r2SCAN+rVV10 run on (0 1 0) K₂Pb₂Te₃ surface (space group C2/c, monoclinic) (remark: about 1.2 eV less on a face of like energy) finished: electron affinity (semilocal DFT) = 3.30 eV, IE (semilocal DFT) = 4.25 eV